Within DFT (r2SCAN), CaAuZn2Al4 (P4/mmm) is found to have a mean atomic volume of 18.8 Å³ per atom.